First-principles data

Within PET-OMat-S (machine-learned potential), AgAu3In (space group P-1) is found to have a formation energy of -0.09 eV atom⁻¹. AuAlO$_2$ (space group Pna2$_1$, orthorhombic) was studied in vdW-DF-C09 (remark: doubtful: it includes the strain energy of another functional's geometry), where its formation energy equals -1.73 eV atom⁻¹. Within GGA-PBEsol, AgCd$_2$AlTe$_4$ (space group I$\bar{4}$2m, tetragonal) is found to have a formation energy of -0.34 eV atom⁻¹. Pb$_2$SnS$_2$Te (space group I4/mmm, tetragonal) was studied in r²SCAN, where its formation energy equals -0.49 eV atom⁻¹.